We ran HISS on β-SiZr ((010) biaxial strain, ε = +1%) and found that its computed bandgap is 0.00 eV. As measured, unstrained SiZr (B27, Pnma) has a band gap of 0 eV (metallic, no gap).
We ran TPSS on AlBiLaO<sub>6</sub>Sc (R3) and found that its computed bandgap is 2.89 eV.